Crystal	Space group	Theory	Remark	Alloy formation enthalpy from the Pmc21 parent compounds Al$_{2}$PAs and Ga$_{2}$PAs [meV atom⁻¹]
ordered Al$_{0.25}$Ga$_{0.75}$P$_{0.5}$As$_{0.5}$	Pm	LAK	doubtful: it includes the strain energy of another functional's geometry	1.219
ordered Al$_{0.5}$Ga$_{0.5}$P$_{0.5}$As$_{0.5}$	Pmc2$_{1}$	GFN1-xTB (tight binding)	-	-36.62